First-principles data

Within r2SCAN+rVV10, EuGa2Se4 (Cccm) is found to have a mean net atomic charge of Eu from Bader analysis of 1.50 e, a mean net atomic charge of Ga from Bader analysis of 1.07 e and a mean net atomic charge of Se from Bader analysis of -0.91 e.
tetragonal LuAgTe2 (lutetium silver telluride) (P-421m, No. 113) was studied in r2SCAN+rVV10, where its mean net atomic charge of Ag from Bader analysis equals 0.12 e, its mean net atomic charge of Lu from Bader analysis equals 1.81 e and its mean net atomic charge of Te from Bader analysis equals -0.97 e.
Li3NpSb2Se6 (C2/m) was studied in DFT-r2SCAN, where its mean net atomic charge of Li from Bader analysis equals 0.91 e, its mean net atomic charge of Np from Bader analysis equals 1.79 e, its mean net atomic charge of Sb from Bader analysis equals 1.05 e and its mean net atomic charge of Se from Bader analysis equals -1.10 e.
Within DFT-r2SCAN, orthorhombic Rh3Zn2Ge (rhodium zinc germanide) (Cmmm, No. 65) is found to have a mean net atomic charge of Rh from Bader analysis of -0.51 e, a mean net atomic charge of Zn from Bader analysis of 0.50 e and a mean net atomic charge of Ge from Bader analysis of 0.52 e.
Within r2SCAN+rVV10, monoclinic AuRuF6 (gold ruthenium fluoride) (C2/m, No. 12) is found to have a mean net atomic charge of Au from Bader analysis of 0.92 e, a mean net atomic charge of Ru from Bader analysis of 2.46 e and a mean net atomic charge of F from Bader analysis of -0.56 e.
orthorhombic intermetallic LaY2Au (Pnma, No. 62) was studied in DFT-r2SCAN, where its mean net atomic charge of La from Bader analysis equals 0.84 e, its mean net atomic charge of Y from Bader analysis equals 0.88 e and its mean net atomic charge of Au from Bader analysis equals -2.60 e.
Within DFT-r2SCAN, tetragonal intermetallic Y3Pd12In (P4/mmm, No. 123) is found to have a mean net atomic charge of Y from Bader analysis of 1.73 e, a mean net atomic charge of Pd from Bader analysis of -0.50 e and a mean net atomic charge of In from Bader analysis of 0.84 e.
cubic intermetallic La3Ni4Al4 (I-43m, No. 217) was studied in DFT-r2SCAN, where its mean net atomic charge of La from Bader analysis equals 1.22 e, its mean net atomic charge of Ni from Bader analysis equals -1.64 e and its mean net atomic charge of Al from Bader analysis equals 0.72 e.
Within DFT-r2SCAN, orthorhombic intermetallic Fe4Ni3Pd (Pmma, No. 51) is found to have a mean net atomic charge of Fe from Bader analysis of 0.38 e, a mean net atomic charge of Ni from Bader analysis of -0.28 e and a mean net atomic charge of Pd from Bader analysis of -0.70 e.
langasite-type Ba3Co3O14P2Te was studied in r2SCAN+U, where its mean net atomic charge of Ba from Bader analysis equals 1.67 e, its mean net atomic charge of Co from Bader analysis equals 1.40 e, its mean net atomic charge of P from Bader analysis equals 3.86 e, its mean net atomic charge of Te from Bader analysis equals 3.41 e and its mean net atomic charge of O from Bader analysis equals -1.45 e.
hexagonal intermetallic Y3Ni2PdAl3 (P-62m, No. 189) was studied in DFT-r2SCAN, where its mean net atomic charge of Y from Bader analysis equals 1.57 e, its mean net atomic charge of Ni from Bader analysis equals -1.72 e, its mean net atomic charge of Pd from Bader analysis equals -2.95 e and its mean net atomic charge of Al from Bader analysis equals 0.56 e.
rhombohedral intermetallic MgZr3Ir4 (R-3m, No. 166) was studied in DFT-r2SCAN, where its mean net atomic charge of Mg from Bader analysis equals 1.61 e, its mean net atomic charge of Zr from Bader analysis equals 1.79 e and its mean net atomic charge of Ir from Bader analysis equals -1.75 e.
Within r2SCAN+rVV10, triclinic C15H9F5N2O (P-1, No. 2) is found to have a mean net atomic charge of C from Bader analysis of 0.36 e, a mean net atomic charge of H from Bader analysis of 0.07 e, a mean net atomic charge of O from Bader analysis of -1.16 e, a mean net atomic charge of N from Bader analysis of -0.81 e and a mean net atomic charge of F from Bader analysis of -0.67 e.
Within DFT-r2SCAN, monoclinic Ho5Co4Si14 (holmium cobalt silicide) (P21/c, No. 14) is found to have a mean net atomic charge of Ho from Bader analysis of 1.54 e, a mean net atomic charge of Co from Bader analysis of -0.65 e and a mean net atomic charge of Si from Bader analysis of -0.36 e.
tetragonal ScNiRhSi2 (scandium nickel rhodium silicide) (I-4m2, No. 119) was studied in DFT-r2SCAN, where its mean net atomic charge of Sc from Bader analysis equals 1.63 e, its mean net atomic charge of Ni from Bader analysis equals -0.39 e, its mean net atomic charge of Rh from Bader analysis equals -1.37 e and its mean net atomic charge of Si from Bader analysis equals 0.06 e.
rhombohedral K3Pa3PuSe8 (potassium protactinium plutonium selenide) (R-3m, No. 166) was studied in r2SCAN+rVV10, where its mean net atomic charge of K from Bader analysis equals 0.80 e, its mean net atomic charge of Pa from Bader analysis equals 1.98 e, its mean net atomic charge of Pu from Bader analysis equals 1.61 e and its mean net atomic charge of Se from Bader analysis equals -1.25 e.
tetragonal BaMg2IrGe (barium magnesium iridium germanide) (P4/mmm, No. 123) was studied in DFT-r2SCAN, where its mean net atomic charge of Ba from Bader analysis equals 0.94 e, its mean net atomic charge of Mg from Bader analysis equals 1.34 e, its mean net atomic charge of Ir from Bader analysis equals -3.23 e and its mean net atomic charge of Ge from Bader analysis equals -0.40 e.
Within DFT-r2SCAN, tetragonal intermetallic Mg2AuZn (P4/mmm, No. 123) is found to have a mean net atomic charge of Mg from Bader analysis of 1.58 e, a mean net atomic charge of Au from Bader analysis of -1.89 e and a mean net atomic charge of Zn from Bader analysis of -1.28 e.
LaPdPtIn (R3m) was studied in DFT-r2SCAN, where its mean net atomic charge of La from Bader analysis equals 1.60 e, its mean net atomic charge of Pd from Bader analysis equals -0.79 e, its mean net atomic charge of Pt from Bader analysis equals -1.28 e and its mean net atomic charge of In from Bader analysis equals 0.46 e.
orthorhombic Y3Ni4Si4 (yttrium nickel silicide) (Immm, No. 71) was studied in DFT-r2SCAN, where its mean net atomic charge of Y from Bader analysis equals 1.74 e, its mean net atomic charge of Ni from Bader analysis equals -0.82 e and its mean net atomic charge of Si from Bader analysis equals -0.49 e.
orthorhombic intermetallic CaAuIn4 (Cmcm, No. 63) was studied in DFT-r2SCAN, where its mean net atomic charge of Ca from Bader analysis equals 1.39 e, its mean net atomic charge of Au from Bader analysis equals -1.29 e and its mean net atomic charge of In from Bader analysis equals -0.03 e.
Within DFT-r2SCAN, monoclinic intermetallic Y3NiAg (C2/m, No. 12) is found to have a mean net atomic charge of Y from Bader analysis of 1.28 e, a mean net atomic charge of Ni from Bader analysis of -2.14 e and a mean net atomic charge of Ag from Bader analysis of -1.69 e.
Within r2SCAN+rVV10, monoclinic AuPoSb (C2/c, No. 15) is found to have a mean net atomic charge of Au from Bader analysis of -0.52 e, a mean net atomic charge of Sb from Bader analysis of 0.43 e and a mean net atomic charge of Po from Bader analysis of 0.09 e.
monoclinic B2F8Sr (C2/m, No. 12) was studied in DFT-r2SCAN, where its mean net atomic charge of Sr from Bader analysis equals 1.80 e, its mean net atomic charge of B from Bader analysis equals 2.52 e and its mean net atomic charge of F from Bader analysis equals -0.85 e.
orthorhombic intermetallic Ca2RuPtSn4 (Amm2, No. 38) was studied in DFT-r2SCAN, where its mean net atomic charge of Ca from Bader analysis equals 1.38 e, its mean net atomic charge of Ru from Bader analysis equals -1.07 e, its mean net atomic charge of Pt from Bader analysis equals -1.54 e and its mean net atomic charge of Sn from Bader analysis equals -0.04 e.
rhombohedral P3PtSe4Y8 (R-3m, No. 166) was studied in DFT-r2SCAN, where its mean net atomic charge of Y from Bader analysis equals 1.79 e, its mean net atomic charge of Pt from Bader analysis equals -2.21 e, its mean net atomic charge of P from Bader analysis equals -2.03 e and its mean net atomic charge of Se from Bader analysis equals -1.51 e.
Within DFT-r2SCAN, hexagonal intermetallic Mg6AgAu (P-6m2, No. 187) is found to have a mean net atomic charge of Mg from Bader analysis of 1.34 e, a mean net atomic charge of Ag from Bader analysis of -3.98 e and a mean net atomic charge of Au from Bader analysis of -4.04 e.
Within DFT-r2SCAN, orthorhombic GeS5Sr2Zr (Cmc21, No. 36) is found to have a mean net atomic charge of Sr from Bader analysis of 1.55 e, a mean net atomic charge of Zr from Bader analysis of 2.16 e, a mean net atomic charge of Ge from Bader analysis of 0.91 e and a mean net atomic charge of S from Bader analysis of -1.23 e.
monoclinic B5CdLaO10 (P21/c, No. 14) was studied in DFT-r2SCAN, where its mean net atomic charge of La from Bader analysis equals 2.29 e, its mean net atomic charge of Cd from Bader analysis equals 1.40 e, its mean net atomic charge of B from Bader analysis equals 2.43 e and its mean net atomic charge of O from Bader analysis equals -1.58 e.
orthorhombic intermetallic Sr3Ag9Al2 (Immm, No. 71) was studied in DFT-r2SCAN, where its mean net atomic charge of Sr from Bader analysis equals 1.39 e, its mean net atomic charge of Ag from Bader analysis equals -0.62 e and its mean net atomic charge of Al from Bader analysis equals 0.69 e.
orthorhombic Ba4PdTi2O10 (barium palladium titanium oxide) (Cmce, No. 64) was studied in DFT-r2SCAN, where its mean net atomic charge of Ba from Bader analysis equals 1.60 e, its mean net atomic charge of Pd from Bader analysis equals 1.36 e, its mean net atomic charge of Ti from Bader analysis equals 2.27 e and its mean net atomic charge of O from Bader analysis equals -1.23 e.
monoclinic Hf2NiGe2 (hafnium nickel germanide) (C2/m, No. 12) was studied in DFT-r2SCAN, where its mean net atomic charge of Hf from Bader analysis equals 1.48 e, its mean net atomic charge of Ni from Bader analysis equals -0.75 e and its mean net atomic charge of Ge from Bader analysis equals -1.10 e.